gaseous triisobutylaluminium (Al(iBu)3), C atom (bonded to 3 H and C; one of 6 alike), isolated molecule
functional: r2SCAN on r2SCAN+rVV10 geometries
Bader charge of C (ground state): 0.00 e
Bader charge of C (with the core hole, counting its charge): -1.08 e
range of the initial-state C 1s shifts over the like atoms (highest less lowest): 0.42 eV

amorphous oxide of In and Ga in the atomic ratio 1:2, O atom (bonded to 1 In and 2 Ga; 3.96 Å from the defect) at interstitial H (charge -1; as a hydroxyl; nearest metals Ga at 2.3 Å, Ga at 2.5 Å, In at 2.7 Å, Ga at 2.9 Å and In at 3.1 Å)
functional: LAK on r2SCAN geometries
remark: such values missed their lab check; a learned potential made the glass; metals trap two of the electrons, and in HSE06 such forms are almost never as stable as charge +1
quadrupole coupling C_Q of ¹⁷O: 5.28 MHz